Ba2PbTiO6 [Fm-3m] / SevenNet-l3i5+D3(BJ) (machine-learned potential) / shear modulus (Hill average): 79.49 GPa / Young's modulus (Hill average): 200.9 GPa / elastic constant C11: 245.2 GPa / elastic constant C12: 90.08 GPa / elastic constant C44: 80.79 GPa / Poisson's ratio (Hill average): 0.264
In4As3P [P-43m] / GFN1-xTB (tight binding) / shear modulus (Hill average): 15.91 GPa / Young's modulus (Hill average): 43.59 GPa / elastic constant C11: 70.65 GPa / elastic constant C12: 48.75 GPa / elastic constant C44: 20.43 GPa / Poisson's ratio (Hill average): 0.370
TiMoRu3Ir3 [P4mm] / MACE-MPA-0 (machine-learned potential) / shear modulus (Hill average): 159.7 GPa / Young's modulus (Hill average): 406.9 GPa / elastic constant C11: 476.2 GPa / elastic constant C12: 211.9 GPa / elastic constant C13: 215.6 GPa / elastic constant C33: 457.1 GPa
Cs2HgBiCl6 [P4/mmm] / MACE-MPA-0 (machine-learned potential) / shear modulus (Hill average): 8.01 GPa / Young's modulus (Hill average): 21.38 GPa / elastic constant C11: 58.56 GPa / elastic constant C12: 13.94 GPa / elastic constant C13: 7.81 GPa / elastic constant C33: 29.35 GPa
Al3P2As [Cc] / MACE-MPA-0+D3(BJ) (machine-learned potential) / shear modulus (Hill average): 41.50 GPa / Young's modulus (Hill average): 109.3 GPa
Pd4GeSi3 [Pm] / PET-OMat-S (machine-learned potential) / shear modulus (Hill average): 48.39 GPa / Young's modulus (Hill average): 129.8 GPa
CoCu2Al3 [P4/mmm] / PET-OMat-S (machine-learned potential) / shear modulus (Hill average): 50.93 GPa / Young's modulus (Hill average): 135.5 GPa / elastic constant C11: 157.3 GPa / elastic constant C12: 129.7 GPa / elastic constant C13: 114.3 GPa / elastic constant C33: 169.5 GPa
TiVO4 [Pc] / PET-OMat-S (machine-learned potential) / shear modulus (Hill average): 97.45 GPa / Young's modulus (Hill average): 247.3 GPa / Poisson's ratio (Hill average): 0.269 / longitudinal speed of sound in a polycrystal: 8.496 km/s / transverse speed of sound in a polycrystal: 4.777 km/s / elastic Debye temperature: 721.5 K
SrTiO3 [Pm-3m], on the lattice of SrZrO3 / PET-MAD-S 1.6 (machine-learned potential) / shear modulus (Hill average): 70.96 GPa / Young's modulus (Hill average): 163.9 GPa / elastic constant C11: 146.9 GPa / elastic constant C12: 45.25 GPa / elastic constant C44: 88.76 GPa / Poisson's ratio (Hill average): 0.155; vs experiment: unstrained SrTiO3 (perovskite, Pm-3m): Poisson's ratio 0.226 (298 K, Hill average of single-crystal elastic constants, ultrasonic pulse); unstrained SrTiO3 (perovskite, cubic, Pm-3m): shear modulus 116.78 GPa (298 K, Hill average of single-crystal constants, ultrasonic pulse)
SnSiO4 [F-43m] / AM05 / shear modulus (Hill average): 16.69 GPa / Young's modulus (Hill average): 47.45 GPa / elastic constant C11: 111.8 GPa / elastic constant C12: 94.90 GPa / elastic constant C44: 26.30 GPa
SnGe2C3 [Imm2] / PET-MAD-S 1.6 (machine-learned potential) / shear modulus (Hill average): 126.0 GPa / Young's modulus (Hill average): 300.5 GPa / Poisson's ratio (Hill average): 0.193 / Vickers hardness (empirical estimate): 19.02 GPa / longitudinal speed of sound in a polycrystal: 7.266 km/s / transverse speed of sound in a polycrystal: 4.482 km/s
Mg6AuPd [P4/mmm] / PET-OMat-S (machine-learned potential) / shear modulus (Hill average): 18.88 GPa / Young's modulus (Hill average): 51.06 GPa / elastic constant C11: 62.73 GPa / elastic constant C12: 56.90 GPa / elastic constant C13: 53.10 GPa / elastic constant C33: 66.40 GPa
Ag2InGaTe4 [Aem2] / SevenNet-l3i5 (machine-learned potential) / shear modulus (Hill average): 10.73 GPa / Young's modulus (Hill average): 29.28 GPa / highest zone-centre vibration of the computed cell: 203.9 cm⁻¹ / energy relative to the I-4 order: 29.15 meV/atom / Poisson's ratio (Hill average): 0.364 / longitudinal speed of sound in a polycrystal: 2.986 km/s
Zr2Ti4NbN7 [R-3m] / PET-OMAD-S (machine-learned potential) / shear modulus (Hill average): 143.9 GPa / Young's modulus (Hill average): 364.0 GPa / elastic constant C11: 434.9 GPa / elastic constant C12: 136.4 GPa / elastic constant C13: 196.8 GPa / elastic constant C33: 389.9 GPa
Ir3NiSi8 [Pmmm] / MACE-MPA-0 (machine-learned potential) / shear modulus (Hill average): 34.91 GPa / Young's modulus (Hill average): 98.30 GPa / Poisson's ratio (Hill average): 0.408 / longitudinal speed of sound in a polycrystal: 5.337 km/s / transverse speed of sound in a polycrystal: 2.104 km/s / elastic Debye temperature: 287.3 K
TaVWC3 [Imm2] / MACE-MPA-0 (machine-learned potential) / shear modulus (Hill average): 156.9 GPa / Young's modulus (Hill average): 406.9 GPa / Poisson's ratio (Hill average): 0.297 / longitudinal speed of sound in a polycrystal: 6.679 km/s / transverse speed of sound in a polycrystal: 3.591 km/s / elastic Debye temperature: 549.1 K